Computed values

| formula | functional | remark | perpendicular height of the F atom above the sheet's outermost atomic plane for q = 0 [angstrom] | Bader (QTAIM) charge of the F atom, q = 0 [e] | net magnetic moment from spin at q = -1 [μ_B] | distance from F to the nearest Se atom, charge state q = -1 [angstrom] | perpendicular height of the F atom above the sheet's outermost atomic plane for q = -1 [angstrom] | Bader (QTAIM) charge of the F atom, q = -1 [e] |
|---|---|---|---|---|---|---|---|---|
| F_ad on free-standing 1L 2H-WSe2 at ε_biax = −2% | HSE | such sites, shapes and spins missed their lab check | 1.78 | -0.60 | 0.0 | 2.54 | 1.75 | -0.80 |